Calculated properties

We ran r²SCAN+rVV10 on a single Ti adatom on Cu(110) (remark: the adatom is metastable, as it's lower once it enters or rearranges the surface) and found that its distance to the nearest Cu atom (at its lowest site) is 2.49 Å, its height above the clean surface's outermost atom (at its lowest site) is 1.28 Å, its Bader charge (at its lowest site) is 1.06 e and its magnitude of its Hirshfeld spin moment (at its lowest site) is 1.65 μB.